DFT results

Calculations on chromium substituting for gallium in monoclinic Ga₂O₃ (charge +1, spin 1, on the Ga site with 6 O at a mean 2.00 Å, about Cs symmetry, nucleus: Ga with 4 O at 1.83 to 1.86 Å, 3.33 Å from the atom with the most spin, mean of 2 alike) with PBEsol on HSE06 geometries (remark: the isotropic part lacks core polarization) yield a gallium-69 contact hyperfine constant of 28.6 MHz and an axial hyperfine coupling constant b of ⁶⁹Ga (with A∥ = a + 2b) of 1.52 MHz.